Calculated properties

atomic W adsorbed on Si-terminated tetragonal WSi2(112) precovered with 12.1 Si per nm², 1.24 nm² cell by RPBE//rev-vdW-DF2 (remark: the same calculation in rev-vdW-DF2 missed its lab check on clean surfaces; the surface itself rearranges; the layer rearranges into a higher form than its reference, and a lower one may exist) => E_form relative to bulk W 0.15 eV, shift in adsorption energy vs. the clean surface (positive if weaker) -1.15 eV
H interstitial near the o-Hf₀.₅Zr₀.₅O₂(100)/a-Al₂O₃ interface, 0.1 Å into the amorphous Al2O3 from interface 1, bonded to 1 O at charge +1, bonded to 2 Al at charge -1, Fermi level at the VBM of orthorhombic Hf0.5Zr0.5O2, against H2 molecules by DFT (r2SCAN) (remark: one site in one model; its depth differs with its charge; not checked against measurements) => formation energy, charge state -1 4.14 eV
N substituting for O near the a-SiO₂/a-InGaZnO₄ interface, 3.0 Å into the amorphous InGaZnO4 from interface 1, at a site bonded to 1 Ga + 1 In + 2 Zn, Fermi level at the VBM of amorphous InGaZnO4, against N2 molecules and O2 molecules by DFT (r2SCAN) (remark: one site in one model; includes a wider rearrangement of the stack; its depth differs with its charge; not checked against measurements) => formation energy, charge state +1 3.35 eV
interstitial O near the interface of amorphous La2O3 on amorphous SiO2, 4.4 Å into the amorphous La2O3 from interface 1, bonded to 2 La + 1 Si at charge +2, bonded to 2 La + 1 Si at charge -2, Fermi level at the VBM of amorphous La2O3, against O2 molecules by hybrid DFT (HSE06) (remark: one site in one model; the defect moves or rebonds away from this site; its depth differs with its charge; not checked against measurements) => formation energy, charge state +2 -2.87 eV
atomic Si adsorbed on Rh(211) precovered with 4.5 Si per nm², 1.78 nm² cell by optB88-vdW//rev-vdW-DF2 (remark: the same calculation in rev-vdW-DF2 missed its lab check on clean surfaces) => formation energy ΔE_f with respect to gaseous SiH₄ and H₂ -1.46 eV
V_O defect in amorphous In-Sc oxide, In/Sc = 5/1, mean over sites, E_F = E_CBM, vs. ½O₂ by HISS (remark: a learned potential made the glass; not checked against measurements) => formation energy of the defect in the +2 charge state 3.68 eV
interstitial Cl in amorphous In-Ga-Zn oxide (In:Ga:Zn = 3:2:1), at a site where it rests at charge -1 as a chloride ion, with Cl bonded to In at 2.60 Å, In at 2.69 Å, Fermi level at the conduction band minimum, against ½Cl2 by HSE06 (relaxed in HSE06) (remark: a learned potential made the glass; not checked against measurements; one site in one model; includes a lasting rearrangement of the glass) => formation energy of the defect in the -1 charge state -1.04 eV
near-interface oxygen vacancy in the HfO₂/In-terminated InP(001) stack, 2.1 Å into the amorphous HfO2 from interface 1, the upper cation-terminated (001) face of InP against HfO2, at a site bonded to 3 Hf, Fermi level at the VBM of InP, against O2 molecules by HISS (remark: one site in one model; includes a wider rearrangement of the stack; not converged with the cell's size; a lower structure may be missing; not checked against measurements) => formation energy, charge state +2 -1.21 eV
CH2N adsorbed on Al-terminated Ni2Al3(10-11) by optB88-vdW//rev-vdW-DF2 (remark: the same calculation in rev-vdW-DF2 missed its lab check) => formation energy (gas-phase references: CH₄, NH₃, H₂) 0.02 eV
AlH on Al/Cu-terminated θ-CuAl₂(101) by rev-vdW-DF2 (remark: this method missed its lab check) => formation energy relative to Al(s) and H₂(g) 0.07 eV
substitutional fluorine impurity (F_O) in an amorphous oxide of Ga and Zn in the atomic ratio 5:1, O site, d(Ga–O) = 1.84, 1.88, 1.90 Å in the defect-free cell, E_F = E_CBM, chemical potentials from ½F₂ and ½O₂ by DFT (r2SCAN) (remark: a learned potential made the glass; not checked against measurements; one site in one model) => formation energy of the defect in the +1 charge state -0.02 eV
BH₂ on F-precovered Ir(211) (14.6 F/nm²), 1.09 nm² surface supercell by rev-vdW-DF2 (remark: this method missed its lab check on clean surfaces; the layer rearranges into a higher form than its reference, and a lower one may exist; the layer has a lower arrangement that the search missed) => formation energy ΔE_f with respect to gaseous BH₃ and H₂ -1.82 eV
gallium vacancy in the vicinity of the interface between a pseudomorphic Al₀.₂₅Ga₀.₇₅N layer and GaN(0001), 1.0 Å into the Al0.25Ga0.75N from interface 2, the N face, (000-1), of GaN against Al0.25Ga0.75N, at a site bonded to 4 N, Fermi level at the VBM of GaN, against α-Ga by HISS (remark: one site in one model; the defect moves or rebonds away from this site; a hybrid's energy for a metal is a doubtful reference; not checked against measurements) => formation energy, charge state +4 4.67 eV, formation energy, charge state +2 6.45 eV
AlCl2 adsorbed on Al/Co-terminated CoAl(110) precovered with 5.5 P per nm², 0.91 nm² cell by rev-vdW-DF2 (remark: this method missed its lab check on clean surfaces; the program warned about an electronic state) => formation energy w.r.t. Al(s) + HCl(g) + H₂(g) -3.86 eV, shift in adsorption energy vs. the clean surface (positive if weaker) -0.04 eV
near-interface oxygen vacancy in the Al₂O₃/In-terminated InP(001) stack, 4.6 Å into the amorphous Al2O3 from interface 1, the upper cation-terminated (001) face of InP against Al2O3, at a site bonded to 3 Al, Fermi level at the VBM of InP, against O2 molecules by hybrid DFT (HSE06) (remark: one site in one model; a charge may be bound only by the small cell; a lower structure may be missing; not checked against measurements) => formation energy, charge state +2 0.89 eV
Ti(CH3CH(CH2)O)(CH3CH(CH3)O)3 adsorbed on Si/Ti-terminated Ti5Si3(0001) by rev-vdW-DF2 (remark: this method missed its lab check; the program warned about an electronic state) => formation energy (reference phases: Ti(s), CH₄(g), H₂O(g), H₂(g)) 0.57 eV